orthorhombic BiCrTaO6 (Cmm2, orthorhombic) / r2SCAN+U / n(Ta 5d) per atom summed over filled states: 2.3 / occupied Ta 5d band center relative to the valence band maximum: -4.92 eV / n(O 2p) per atom summed over filled states: 4.9 / occupied O 2p band center relative to the valence band maximum: -3.76 eV
SrPtGe2 (R-3m) / r2SCAN / n(Pt 5d) per atom summed over filled states: 9.0 / barycentre of the filled part of the Pt 5d band referenced to the Fermi energy: -3.79 eV / n(Ge 4s) per atom summed over filled states: 1.6 / barycentre of the filled part of the Ge 4s band referenced to the Fermi energy: -8.54 eV / n(Ge 4p) per atom summed over filled states: 3.0 / barycentre of the filled part of the Ge 4p band referenced to the Fermi energy: -3.10 eV
monoclinic Zr3Mn2 (C2/c, monoclinic) / r2SCAN / n(Zr 4d) per atom summed over filled states: 3.2 / barycentre of the filled part of the Zr 4d band referenced to the Fermi energy: -1.65 eV / n(Mn 3d) per atom summed over filled states: 5.6 / barycentre of the filled part of the Mn 3d band referenced to the Fermi energy: -2.80 eV
monoclinic Sc6SiAs2Se3 (C2/m, monoclinic) / r2SCAN / n(Sc 3d) per atom summed over filled states: 1.8 / barycentre of the filled part of the Sc 3d band referenced to the Fermi energy: -3.10 eV / n(Si 3p) per atom summed over filled states: 3.4 / barycentre of the filled part of the Si 3p band referenced to the Fermi energy: -2.16 eV / n(As 4s) per atom summed over filled states: 1.6 / barycentre of the filled part of the As 4s band referenced to the Fermi energy: -11.56 eV